Simulation summary

At the r2SCAN+rVV10 level, the clean (110) surface of rutile-phase SnO₂ following HF adsorption to a coverage of 4.7 molecules/nm² (cell area 1.29 nm²) (remark: from a provisional projection; sensitive to the slab's thickness) shows a mean ICOHP per F-Sn bond, added F with 1 Sn neighbors of -5.19 eV and a mean ICOBI per F–Sn bond, added F with 1 Sn neighbours of 0.49.